Simulation summary

compound; space group; case; functional; remark; isotropic hyperfine constant a(²⁹Si) [MHz]; axial spin-dipolar term b of the ²⁹Si A-tensor (A∥ = a_iso + 2b) [MHz]
diamond cubic silicon; Fd3̄m, no. 227; Reᵢ defect, charge 0, spin 1/2, about D2 symmetry, nucleus: Si with 4 Si at 2.35 to 2.39 Å and 1 Re at 2.72 Å, 2.72 Å from the atom with the most spin, mean of 2 alike, the lower in isotropic coupling's size of 2 such; HSE06 hybrid DFT; "sensitive to the k-mesh; rough, as it's sensitive to the k-mesh; the isotropic part lacks core polarization"; 13.0; -0.65
4H-silicon carbide; -; (F_C–Fᵢ) defect complex, 4H polytype, charge +1, spin 1/2, on the quasi-cubic site of C, about C1 symmetry, nucleus: Si with 4 C at 1.89 to 1.91 Å, 3.26 Å from the atom with the most spin; PBEsol on HSE06 geometries; "probably depends on the cell's size; the isotropic part lacks core polarization"; -120; -0.55
α-quartz SiO2; P3221; interstitial Ag, charge 0, spin 1/2, about C2 symmetry, nucleus: Si with 4 O at 1.63 to 1.71 Å and 1 Ag at 2.46 Å, 2.46 Å from the atom with the most spin; PBEsol on HSE06 geometries; "this charge is never the stable one; the isotropic part lacks core polarization"; -166; -11.5
β-silicon nitride; P6₃/m, no. 176; Vac_N defect, charge +2, spin 1/2, on the N site with 3 Si at a mean 1.73 Å, about Cs symmetry, nucleus: Si with 3 N at 1.68 Å, 3.49 Å from the atom with the most spin; PBEsol on HSE06 geometries; "this charge is never the stable one; the isotropic part lacks core polarization"; -97.3; -13.1